Computed values

* wurtzite GaN (#186), Na_Ga, charge +1, spin 3/2, about C3v symmetry, nucleus: Na with 4 N at 2.22 to 2.23 Å, part of the defect, 2.23 Å from the atom with the most spin: DFT-HSE06 (remark: the isotropic part lacks core polarization) a_iso(²³Na) -15.9 MHz, anisotropic HFCC b for Na-23 (A_parallel = a + 2b) -1.91 MHz
* monoclinic HfO2 (#14), Na_Hf, charge -2, spin 1/2, about C1 symmetry, nucleus: Na with 7 O at 2.20 to 2.45 Å, part of the defect, 2.36 Å from the atom with the most spin: DFT-HSE06 (remark: this charge is never the stable one; the isotropic part lacks core polarization) a_iso(²³Na) 3.86 MHz, anisotropic HFCC b for Na-23 (A_parallel = a + 2b) 3.41 MHz